First-principles data

Cd2Si2Sb3P in #5 by DFT (PBEsol) -> volumetric mass density 5.159 g/cc, mean nearest-neighbor separation 2.460 Å, cell length a 12.95 Å, b 6.180 Å, unit-cell edge length c 6.083 Å, cell angle beta (conventional cell) 116.5 deg
BiFeTi3Sc3Sb in #190 by r2SCAN meta-GGA -> volumetric mass density 5.969 g/cc, mean nearest-neighbor separation 2.742 Å, cell length a 7.352 Å, unit-cell edge length c 7.905 Å
Au3Cu2Ge in #65 by DFT (PBEsol) -> volumetric mass density 14.41 g/cc, mean nearest-neighbor separation 2.662 Å, cell length a 4.267 Å, b 12.97 Å, unit-cell edge length c 3.292 Å, average nearest-neighbor distance at the 12-coordinate Ge site 2.840 Å
HgCd2MgS4 in #156 by HSE06 hybrid DFT -> volumetric mass density 4.809 g/cc, mean nearest-neighbor separation 2.515 Å, cell length a 4.142 Å, unit-cell edge length c 13.43 Å, average nearest-neighbor distance at the 4-coordinate S site 2.531 Å
Cu3Co4Ti in #139, 9 GPa by r2SCAN meta-GGA (remark: doubtful) -> volumetric mass density 8.776 g/cc, mean nearest-neighbor separation 2.468 Å, average nearest-neighbor distance at the 8-coordinate Cu site 2.498 Å
OsNa2Cl6 in #148, -1% biaxial strain parallel to (0001) by r²SCAN+rVV10 -> volumetric mass density 3.575 g/cc, mean nearest-neighbor separation 2.432 Å, minimum first-shell distance around Os 2.343 Å, largest Os–ligand distance in the first coordination shell 2.343 Å, strain perpendicular to the (0001) plane 0.796 %
Si5C3 in P-4m2, at 3 GPa by r2SCAN meta-GGA -> volumetric mass density 3.109 g/cc, mean nearest-neighbor separation 1.987 Å, minimum first-shell distance around Si 1.826 Å, largest Si–ligand distance in the first coordination shell 2.631 Å, dilatation ΔV/V -11.74 %
Cd2GeO4 (cadmium orthogermanate) in #55 by r2SCAN meta-GGA -> volumetric mass density 7.391 g/cc, mean nearest-neighbor separation 2.018 Å, cell length a 5.525 Å, b 9.689 Å, unit-cell edge length c 3.034 Å, average nearest-neighbor distance at the 6-coordinate Ge site 1.944 Å; vs observed: Cd2GeO4 (olivine, Pnma): density 6.4 g/cm³ (direct density measurement)